Computed values

LDA on r2SCAN+rVV10 geometries predicts that a zero-bias junction of w-Al0.67Sc0.33N(0001) with Ti-terminated TiN(111) on both sides (8 cation planes thick, ordered alloy with zigzag chains of the rarer cation, rock-salt TiN strained to fit the film, abrupt single-domain model, with Al in place of all the outermost cations at its top interface, polarized away from the top interface) (remark: the same calculation in HSE06 missed its lab check; the electrode is strained by up to 5.6%) has an electron barrier height for polarization directed away from the interface of 0.46 eV, a conduction-band offset from the electrode Fermi level (P toward the interface) of 1.49 eV, a p-type Schottky barrier with polarisation pointing away from the interface of 2.50 eV and a p-type Schottky barrier with polarisation pointing towards the interface of 1.48 eV.
r2SCAN+rVV10 gives SiMe3Cl adsorbed on hydroxylated α-Al2O3(0001), with 5.1 terminal OH and 5.1 bridging OH per nm² (coverage 0.73 per nm², intact) (remark: at best metastable, as a reacted form is lower in r2SCAN+rVV10) a net QTAIM charge of the adsorbate of 0.02 e and an adsorption-induced vacuum level shift of -0.36 eV.